{"formula": "Cl-terminated Ge(111)", "case": "reaction SiH4(g) + Cl* → SiH3* + HCl(g) (exchange with a surface group; the two bonds swap partners) at a surface Ge atom, 1.25 nm² surface cell", "xc": "transition-state theory on HSE06-D3(BJ)//r2SCAN+rVV10 with a ωB97M-V cluster correction", "remark": "not checked against measurements", "log10 of the reaction rate per free site in s⁻¹ from the gas at 1 Torr and 300 °C": -19.3, "log10 of the reaction rate per free site in s⁻¹ from the gas at 1 Torr and 400 °C": -16.0, "log10 of the reaction rate per free site in s⁻¹ from the gas at 1 Torr and 500 °C": -13.6}
{"formula": "Cl-terminated Si(110)", "case": "reaction GeH2(g) + Cl* → GeH2Cl* (insertion in a surface bond) at a surface Si atom, 1.25 nm² surface cell", "xc": "transition-state theory on rev-vdW-DF2//r2SCAN+rVV10", "remark": "not checked against measurements; includes the strain of a crowded layer", "log10 of the reaction rate per free site in s⁻¹ from the gas at 1 Torr and 400 °C": -0.2, "log10 of the reaction rate per free site in s⁻¹ from the gas at 1 Torr and 600 °C": 0.2, "log10 of the reaction rate per free site in s⁻¹ from the gas at 1 Torr and 800 °C": 0.5, "log10 of the reaction rate per free site in s⁻¹ from the gas at 1 Torr and 1000 °C": 0.7, "base-10 logarithm of the rate constant (s⁻¹) at 400 °C, with the adsorbed state as the initial state": 6.9, "base-10 logarithm of the rate constant (s⁻¹) at 600 °C, with the adsorbed state as the initial state": 7.8}
{"formula": "stepped 4H-SiC(0001) surface with bilayer steps, H-terminated except at the reaction site", "case": "reaction C2H2(g) → C2H2* (addition to dangling bonds; one C atom bonds to the bare site) at a bare C atom at a step's edge, H bonded to a neighbouring C, A = 2.62 nm² per cell", "xc": "transition-state theory on ωB97M-V//r2SCAN+rVV10", "remark": "r2SCAN+rVV10 missed its lab check on barriers", "log10 of the reaction rate per free site in s⁻¹ from the gas at 1 Torr and 1100 °C": 2.5, "log10 of the reaction rate per free site in s⁻¹ from the gas at 1 Torr and 1350 °C": 2.7, "log10 of the reaction rate per free site in s⁻¹ from the gas at 1 Torr and 1600 °C": 2.9}
{"formula": "fluorinated rutile TiO2(110) (5.2 terminal F/nm², 5.2 bridging F/nm²)", "case": "etch step *TiF2 + HCl(g) → *TiF2-Cl + H (on 1 O) (HCl splitting its H-Cl bond), before the step, one Ti at the site has bonded neighbors O at 1.86, 1.90, 1.90, 2.02 Å and F at 1.97, 1.97 Å, simulation cell area 1.15 nm²", "xc": "transition-state theory on rev-vdW-DF2//r2SCAN+rVV10", "remark": "not checked against measurements; a lower path may exist; a surface atom is also pulled from its site; sensitive to the slab's thickness; the surface is metastable, as it has a lower form", "log10 of the reaction rate per free site (s⁻¹) from the gas at 1 Torr and 25 °C": -19.0, "log10 of the reaction rate per free site (s⁻¹) from the gas at 1 Torr and 250 °C": -10.0, "log10 of the reaction rate per free site (s⁻¹) from the gas at 1 Torr and 600 °C": -5.2, "base-10 logarithm of the forward rate constant in s⁻¹ at 25 °C, with the adsorbed state as the initial state": -12.5, "base-10 logarithm of the forward rate constant in s⁻¹ at 250 °C, with the adsorbed state as the initial state": -2.6}
{"formula": "otherwise H-covered Si(001)-2×1", "case": "reaction Ge2H6(g) → GeH3* + GeH3* (dissociative adsorption; GeH3 goes to the Ga atom and GeH3 to the Si atom) at the two atoms of one dimer (bare Si and bare Ga), 2.36 nm² cell", "xc": "transition-state theory on rev-vdW-DF2//r2SCAN+rVV10", "remark": "r2SCAN+rVV10 missed its lab check on barriers", "log10 of the reaction rate per free site in s⁻¹ from the gas at 1 Torr and 400 °C": 1.1, "log10 of the reaction rate per free site in s⁻¹ from the gas at 1 Torr and 600 °C": 1.4, "log10 of the reaction rate per free site in s⁻¹ from the gas at 1 Torr and 800 °C": 1.7, "log10 of the reaction rate per free site in s⁻¹ from the gas at 1 Torr and 1000 °C": 1.8, "base-10 logarithm of the rate constant (s⁻¹) at 400 °C, with the adsorbed state as the initial state": 8.8, "base-10 logarithm of the rate constant (s⁻¹) at 600 °C, with the adsorbed state as the initial state": 9.8}
{"formula": "a-SiO2 with 4.1 OH/nm²", "case": "etch step (*O)3SiF + HCl(g) → (*O)2SiClF + *OH (HCl breaking the Si-O back bond), four-coordinate silicon site, initial bond distances 1.59 Å to fluorine and 1.60, 1.63 and 1.63 Å to oxygen, 1.45 nm² cell", "xc": "transition-state theory on rev-vdW-DF2//r2SCAN+rVV10", "remark": "r2SCAN+rVV10 missed its lab check on barriers; one patch of a glass that a learned potential made; one site of one small amorphous model; the reference surface relaxed to a lower form; the surface is metastable, as it has a lower form", "log10 of the reaction rate per free site (s⁻¹) from the gas at 1 Torr and 25 °C": -15.0, "log10 of the reaction rate per free site (s⁻¹) from the gas at 1 Torr and 250 °C": -7.5, "log10 of the reaction rate per free site (s⁻¹) from the gas at 1 Torr and 600 °C": -3.4, "base-10 logarithm of the forward rate constant in s⁻¹ at 25 °C, with the adsorbed state as the initial state": -11.8, "base-10 logarithm of the forward rate constant in s⁻¹ at 250 °C, with the adsorbed state as the initial state": -1.5, "base-10 logarithm of the forward rate constant in s⁻¹ at 600 °C, with the adsorbed state as the initial state": 3.9}
{"formula": "clean Rh(111)", "case": "etch step HF(g) → F (on 3 Rh) + H (on 3 Rh) (HF breaking its H-F bond), 0.99 nm² surface cell", "xc": "transition-state theory on rev-vdW-DF2//r2SCAN+rVV10", "remark": "not checked against measurements; its electronic state is in doubt; r2SCAN+rVV10's magnetism here may be an artefact", "log10 of the reaction rate per free site (s⁻¹) from the gas at 1 Torr and 25 °C": -1.0, "log10 of the reaction rate per free site (s⁻¹) from the gas at 1 Torr and 250 °C": 0.9, "log10 of the reaction rate per free site (s⁻¹) from the gas at 1 Torr and 600 °C": 2.1, "base-10 logarithm of the forward rate constant in s⁻¹ at 25 °C, with the adsorbed state as the initial state": 4.7, "base-10 logarithm of the forward rate constant in s⁻¹ at 250 °C, with the adsorbed state as the initial state": 7.5}
{"formula": "hydrogen-covered GaN(0001)", "case": "reaction GeH4(g) + H* → GeH3* + H2(g) (exchange with a surface group; the molecule's H atom bonds to the surface group's H atom, and the rest of the molecule stays on the surface) at a surface Ga atom, θ(H) = 3/4, in-plane cell area 1.05 nm²", "xc": "transition-state theory on r2SCAN+rVV10", "remark": "not checked against measurements", "log10 of the reaction rate per free site in s⁻¹ from the gas at 1 Torr and 700 °C": -0.7, "log10 of the reaction rate per free site in s⁻¹ from the gas at 1 Torr and 900 °C": 0.2, "log10 of the reaction rate per free site in s⁻¹ from the gas at 1 Torr and 1100 °C": 0.8, "base-10 logarithm of the rate constant (s⁻¹) at 700 °C, with the adsorbed state as the initial state": 5.0, "base-10 logarithm of the rate constant (s⁻¹) at 900 °C, with the adsorbed state as the initial state": 6.3, "base-10 logarithm of the rate constant (s⁻¹) at 1100 °C, with the adsorbed state as the initial state": 7.2}
{"formula": "amorphous Si3N4 functionalized with NH2 (4.3/nm²) and NH (4.3/nm²)", "case": "etch step (*N)2(*NH)Si(NH2) + HF(g) → (*N)2SiF(NH2)···*NH2 (HF adding across the Si-N back bond (to *NH)), at the Si that starts bonded to N at 1.71, N at 1.71, N at 1.81 and N at 1.85 Å, 1.16 nm² cell", "xc": "transition-state theory on rev-vdW-DF2//r2SCAN+rVV10", "remark": "r2SCAN+rVV10 missed its lab check on barriers; a lower path may exist; its edge-sharing tetrahedra may be unusually reactive; one patch of a glass that a learned potential made; one site of one small amorphous model; the surface is metastable, as it has a lower form", "log10 of the reaction rate per free site in s⁻¹ from the gas phase at 1 Torr and 250 °C": -5.2, "log10 of the reaction rate per free site in s⁻¹ from the gas phase at 1 Torr and 600 °C": -2.3, "log10 of the forward rate constant (s⁻¹) at 25 °C, starting from the adsorbed reactant": -15.6, "log10 of the forward rate constant (s⁻¹) at 250 °C, starting from the adsorbed reactant": -3.7, "log10 of the forward rate constant (s⁻¹) at 600 °C, starting from the adsorbed reactant": 2.6}
{"formula": "Si(001) surface with a 2×1 surface unit cell and H termination", "case": "reaction SiHCl(g) + H* → SiH2Cl* (insertion in a surface bond) at a surface Ge atom next to Si, 2.36 nm² surface cell", "xc": "transition-state theory on r2SCAN+rVV10", "remark": "not checked against measurements; a lower path may exist", "log10 of the reaction rate per free site in s⁻¹ from the gas at 1 Torr and 1000 °C": 4.3, "base-10 logarithm of the rate constant (s⁻¹) at 400 °C, with the adsorbed state as the initial state": 10.9, "base-10 logarithm of the rate constant (s⁻¹) at 600 °C, with the adsorbed state as the initial state": 11.4, "base-10 logarithm of the rate constant (s⁻¹) at 800 °C, with the adsorbed state as the initial state": 11.6, "base-10 logarithm of the rate constant (s⁻¹) at 1000 °C, with the adsorbed state as the initial state": 11.8}
{"formula": "otherwise H-covered Ge(001) with a (2×1) reconstruction", "case": "reaction SiH4(g) → SiH3* + H* (dissociative adsorption; SiH3 goes to the Ge atom and H to the Sn atom) at the two atoms of one dimer (bare Ge and bare Sn), 2.56 nm² surface cell", "xc": "transition-state theory on r2SCAN+rVV10", "remark": "this method missed its lab check on barriers", "log10 of the reaction rate per free site in s⁻¹ from the gas at 1 Torr and 300 °C": -6.9, "log10 of the reaction rate per free site in s⁻¹ from the gas at 1 Torr and 400 °C": -5.5, "log10 of the reaction rate per free site in s⁻¹ from the gas at 1 Torr and 500 °C": -4.3, "base-10 logarithm of the rate constant (s⁻¹) at 300 °C, with the adsorbed state as the initial state": -0.2, "base-10 logarithm of the rate constant (s⁻¹) at 400 °C, with the adsorbed state as the initial state": 1.6, "base-10 logarithm of the rate constant (s⁻¹) at 500 °C, with the adsorbed state as the initial state": 2.9}
{"formula": "HfF4 (100)", "case": "ligand transfer F* + BBr3 → Br* + BFBr2, which hands Br to a top Hf atom (originally bonded to 6 F), 1.52 nm² surface cell", "xc": "transition-state theory on r2SCAN+rVV10", "remark": "this method missed its lab check on barriers; a lower path may exist", "log10 of the reaction rate per free site (s⁻¹) from the gas at 1 Torr and 150 °C": 3.4, "log10 of the reaction rate per free site (s⁻¹) from the gas at 1 Torr and 250 °C": 2.8, "log10 of the reaction rate per free site (s⁻¹) from the gas at 1 Torr and 350 °C": 2.5, "base-10 logarithm of the forward rate constant in s⁻¹ at 150 °C, with the adsorbed state as the initial state": 8.6, "base-10 logarithm of the forward rate constant in s⁻¹ at 250 °C, with the adsorbed state as the initial state": 9.5, "base-10 logarithm of the forward rate constant in s⁻¹ at 350 °C, with the adsorbed state as the initial state": 10.1}
{"formula": "monolayer h-BN", "case": "etch step F2(g) → F (near the surface, with no covalent bond to it) + F (on 1 B) (F2 breaking its F-F bond), 1.35 nm² cell", "xc": "transition-state theory on rev-vdW-DF2//r2SCAN+rVV10", "remark": "not checked against measurements; a spin crossing wasn't calculated", "log10 of the reaction rate per free site in s⁻¹ from the gas phase at 1 Torr and 600 °C": 4.7, "log10 of the forward rate constant (s⁻¹) at 25 °C, starting from the adsorbed reactant": 10.1, "log10 of the forward rate constant (s⁻¹) at 250 °C, starting from the adsorbed reactant": 11.2, "log10 of the forward rate constant (s⁻¹) at 600 °C, starting from the adsorbed reactant": 11.9}
{"formula": "LaF3 (0001)", "case": "ligand transfer F* + Al(CH3)3 → CH3* + AlF(CH3)2, which hands CH3 to a top La atom (originally bonded to 9 F), 1.33 nm² surface cell", "xc": "transition-state theory on RPBE//r2SCAN+rVV10", "remark": "r2SCAN+rVV10 missed its lab check on barriers; a higher saddle may lie on the way; a lower path may exist; the products lie above the transition state", "log10 of the reaction rate per free site (s⁻¹) from the gas at 1 Torr and 250 °C": -14.2, "log10 of the reaction rate per free site (s⁻¹) from the gas at 1 Torr and 350 °C": -12.1, "base-10 logarithm of the forward rate constant in s⁻¹ at 150 °C, with the adsorbed state as the initial state": -5.7}
{"formula": "hydroxylated (-111) surface of monoclinic HfO2, bearing 2.3 terminal and 2.3 bridging OH groups per square nanometre", "case": "reaction O-Hf(NEtMe)3* + H2O → O-Hf(NEtMe)2(OH)* + HNEtMe (co-reactant's ligand exchange; following O-H* + Hf(NEtMe)4 → O-Hf(NEtMe)3* + HNEtMe; the grafted Hf is bonded to two O of the surface), 1.31 nm² surface cell", "xc": "transition-state theory on r2SCAN+rVV10", "remark": "this method missed its lab check on barriers; a higher saddle may lie on the way; the barrier may be largely the molecule's release from another site", "log10 of the reaction rate per free site in s⁻¹ from the gas at 1 Torr and 300 °C": 2.5, "log10 of the reaction rate per free site in s⁻¹ from the gas at 1 Torr and 400 °C": 2.4, "base-10 logarithm of the rate constant (s⁻¹) at 100 °C, with the adsorbed state as the initial state": -2.7, "base-10 logarithm of the rate constant (s⁻¹) at 200 °C, with the adsorbed state as the initial state": 0.6, "base-10 logarithm of the rate constant (s⁻¹) at 300 °C, with the adsorbed state as the initial state": 2.7, "base-10 logarithm of the rate constant (s⁻¹) at 400 °C, with the adsorbed state as the initial state": 4.2}
{"formula": "amorphous InGaZnO4 with 6.9 OH per nm²", "case": "reaction O-TiCl3* + H2O → O-TiCl2(OH)* + HCl (co-reactant's ligand exchange; following O-H* + TiCl4 → O-TiCl3* + HCl; the grafted Ti is bonded to one O and one OH of the surface), 1.16 nm² cell", "xc": "transition-state theory on r2SCAN+rVV10", "remark": "this method missed its lab check on barriers; one patch of a glass that a learned potential made; the products lie above the transition state", "log10 of the reaction rate per free site in s⁻¹ from the gas at 1 Torr and 200 °C": 3.4, "log10 of the reaction rate per free site in s⁻¹ from the gas at 1 Torr and 300 °C": 3.1, "log10 of the reaction rate per free site in s⁻¹ from the gas at 1 Torr and 400 °C": 3.0, "base-10 logarithm of the rate constant (s⁻¹) at 100 °C, with the adsorbed state as the initial state": 3.8, "base-10 logarithm of the rate constant (s⁻¹) at 200 °C, with the adsorbed state as the initial state": 5.7, "base-10 logarithm of the rate constant (s⁻¹) at 300 °C, with the adsorbed state as the initial state": 7.0}